Computed values

Fr2Pd3Te4 [Fmmm]; MS0 (remark: doubtful: it includes the strain energy of another functional's geometry); formation energy -0.8 eV/atom
In4PN3 [P63mc]; SCAN (remark: doubtful: it includes the strain energy of another functional's geometry); formation energy -0.1 eV/atom
Ca2MgAsSb [Cmc21]; PET-OMat-S (machine-learned potential); formation energy -1.0 eV/atom
Mg3Y3PdCuGa [P-6]; DFT-PBEsol; formation energy -0.5 eV/atom
Ir3PtGa4 [P4/mmm]; hybrid DFT (HSE06) (remark: doubtful: it includes the strain energy of another functional's geometry); formation energy -0.6 eV/atom
BaCuGa3 [I4mm]; r²SCAN+D3(BJ)-ATM; formation energy -0.4 eV/atom
Ni8Sn2Sb [Immm]; hybrid DFT (HSE06) (remark: doubtful: it includes the strain energy of another functional's geometry); formation energy -0.1 eV/atom
Ga4SbP3 [P63mc]; hybrid DFT (HSE06); formation energy -0.4 eV/atom
ZrCo4P2 [P42/mnm]; DFT-PBEsol; formation energy -0.9 eV/atom
Ni2TeSe3 [R-3m]; SevenNet-l3i5 (machine-learned potential) (remark: doubtful: it includes the strain energy of another functional's geometry); formation energy -0.2 eV/atom
BaNbRhAs2 [I-4m2]; MACE-MPA-0 (machine-learned potential); formation energy -0.8 eV/atom
ZrGeO4 [P21/c]; WC (remark: doubtful: it includes the strain energy of another functional's geometry); formation energy -2.5 eV/atom
B5P2AsSb2 [C2]; DFT (r2SCAN); formation energy 0.0 eV/atom
ScInZnSe3 [P21/m]; N12 (remark: doubtful: it includes the strain energy of another functional's geometry); formation energy -0.9 eV/atom
Zr8C2SO [C2/m]; DFT-PBEsol; formation energy -1.1 eV/atom
CoTeS2 [R-3m]; MACE-MPA-0 (machine-learned potential); formation energy -0.2 eV/atom
Ta3V2Ni [Cmmm]; hybrid DFT (HSE06) (remark: doubtful: it includes the strain energy of another functional's geometry); formation energy 0.0 eV/atom
Hf4Ta2NbC7 [C2/m]; SCAN (remark: doubtful: it includes the strain energy of another functional's geometry); formation energy -0.9 eV/atom
Bi3SbSe2Te4 [Pm]; TM (remark: doubtful: it includes the strain energy of another functional's geometry); formation energy -0.3 eV/atom
HfMoZr4N6 [Pm]; rMS-RPBEl; formation energy -1.4 eV/atom
Ti3Ni2AgAl15 [Cm]; DFT-PBEsol; formation energy -0.2 eV/atom
Al2PAs [P-6m2]; DFT-PBEsol; formation energy -0.3 eV/atom
Sc4P3Se [Pm-3m]; MS1; formation energy -1.7 eV/atom
Tl3AsSe2S [Cm]; DFT (LDA) (remark: doubtful: it includes the strain energy of another functional's geometry); formation energy -0.2 eV/atom
SrPtO3 [R-3]; hybrid DFT (HSE06); formation energy -1.5 eV/atom
Hf2TiN2 [C2/m]; hybrid DFT (HSE06); formation energy -1.5 eV/atom
InLaSe3 [P21/m]; MACE-MPA-0 (machine-learned potential); formation energy -1.2 eV/atom
Cs2Te3 [Immm]; PET-MAD-S 1.6 (machine-learned potential); formation energy -0.9 eV/atom
PdTa2S4Se2 [C2/m]; MACE-MPA-0 (machine-learned potential) (remark: doubtful: it includes the strain energy of another functional's geometry); formation energy -0.8 eV/atom
Cs2SrSn2S4 [C2/m]; BLYP (remark: doubtful: it includes the strain energy of another functional's geometry); formation energy -1.1 eV/atom
Fr2TaCl6 [Fm-3m]; r²SCAN+SOC; formation energy -1.9 eV/atom
CuAg6Pd5Sn4 [Fmm2]; BLYP (remark: doubtful: it includes the strain energy of another functional's geometry); formation energy 0.0 eV/atom